When Pb2ScTaO6 [Pmm2] is calculated with PBEsol, the CBM effective mass is 0.32 mₑ.

We ran r2SCAN on monoclinic SnZn₂GeO₆ [#12] (uniaxial [001] strain of -1%) and found that its CBM effective mass is 0.25 mₑ.

When In8P7As [Cm] is calculated with PBE, the CBM effective mass is 0.03 mₑ.

We ran r2SCAN on a nanosheet of GaIn₅Se₆ and found that its CBM effective mass is 0.19 mₑ.

We ran optB88-vdW on hexagonal AlGaIn₂O₆ [#187] and found that its CBM effective mass is 0.24 mₑ.

When ZnS [P63mc] (-1.6% biaxial strain in the (0001) plane) is calculated with PBEsol, the CBM effective mass is 0.17 mₑ. Experimentally, unstrained ZnS (phase not stated) has an electron mass of 0.28 m_e (300 K).

We ran PBEsol on Zn3SiGe2N6 [C2/m] (remark: doubtful) and found that its CBM effective mass is 0.40 mₑ.

We ran PBEsol on trigonal LuLaO₃ [#156] (remark: doubtful) and found that its CBM effective mass is 1.40 mₑ.

We ran GFN1-xTB (tight binding) on trigonal SiC [#156] (external pressure of 4.5 GPa) and found that its CBM effective mass is 0.60 mₑ. Measurements on SiC (α, wurtzite, P63mc) at ambient pressure find an electron mass of 0.6 m_e.

When KLaZr2O6 [I-42m] (+4.5% biaxial strain in the (100) plane, other dimensions held) is calculated with PBE, the CBM effective mass is 2.50 mₑ.

We ran SCAN on monoclinic Ga₄P₃As [#8] (uniaxial [010] strain of -1.5%) (remark: doubtful) and found that its CBM effective mass is 0.19 mₑ.

We ran GLLB-SC on monoclinic Mg₂GeSiN₄ [#4] and found that its CBM effective mass is 0.34 mₑ.

We ran PBEsol+U on trigonal Zn₃Mg₃S₅Se [#156] and found that its CBM effective mass is 0.20 mₑ.

When Sc2PbSnO6 [Pmm2] is calculated with PBEsol, the CBM effective mass is 0.82 mₑ.

We ran revTPSS on orthorhombic GeSi₁₅ [#38] (+1% (010) biaxial strain) (remark: doubtful) and found that its CBM effective mass is 0.48 mₑ.

When Ba3Ti2SnO9 [Cmmm] (-3% biaxial strain in the (001) plane, other dimensions held) is calculated with PBE (remark: doubtful), the CBM effective mass is 1.44 mₑ.

When orthorhombic MoW₂O₉ [#65] is calculated with PBE (remark: doubtful), the CBM effective mass is 0.24 mₑ.

We ran rev-vdW-DF2 on orthorhombic Pb₂Cs₂ClBr₅ [#42] (-0.8% (010) biaxial strain) and found that its CBM effective mass is 0.23 mₑ.

When orthorhombic PbTiSrBaO₆ [#25] (biaxially strained by +2.4% in the (001) plane, cell otherwise fixed) is calculated with PBE, the CBM effective mass is 0.70 mₑ.

We ran rVV10 on tetragonal Sn₅Ge₃O₈ [#99] (P4mm site ordering, fraction of unlike pairs = 50%) and found that its CBM effective mass is 0.30 mₑ.

We ran PBE+D3(BJ) on trigonal W₄Se₅Te₃ [#156] (uniaxial [1-100] strain of -0.75%) (remark: doubtful: the gap is so narrow that the bands may be inverted) and found that its CBM effective mass is 0.48 mₑ.

When hexagonal TiO₂ [#180] is calculated with optB88-vdW, the CBM effective mass is 1.21 mₑ. When TiO2 (anatase, I41/amd) is measured, the electron mass is 1 m_e (single crystal).

We ran r2SCAN on a nanosheet of BiSbSeTe₂ (in-plane uniaxial ε = +4.5%, ⊥ shortest lattice translation) and found that its CBM effective mass is 0.11 mₑ.

When Si6GeC5 [P31m] is calculated with r2SCAN, the CBM effective mass is 0.34 mₑ.

When orthorhombic TiZrPb₂O₆ [#38] (uniaxial [100] strain of +1%) is calculated with vdW-DF-C09, the CBM effective mass is 0.30 mₑ.

We ran PBE on monoclinic Zn₂MgO₃ [#8] (biaxially strained by +2% in the (010) plane, cell otherwise fixed) and found that its CBM effective mass is 0.21 mₑ.

We ran PBE on orthorhombic InAuCs₂Br₆ [#31] and found that its CBM effective mass is 0.48 mₑ.

We ran PBE on monoclinic Ga₂Al₂P₃As [#6] (external pressure of 1.5 GPa) (remark: doubtful) and found that its CBM effective mass is 0.26 mₑ.

When Sc2AlN3 [P-3m1] is calculated with PBE, the CBM effective mass is 0.32 mₑ.

When monoclinic ZnCd₂MgTe₄ [#8] is calculated with PBEsol, the CBM effective mass is 0.10 mₑ.

When MoSSe [P3m1] (-0.75% biaxial strain in the (0001) plane) is calculated with PBE+D3(BJ), the CBM effective mass is 0.54 mₑ.

When rhombohedral Al₂Ga₂InN₅ [#160] is calculated with PBEsol, the CBM effective mass is 0.18 mₑ.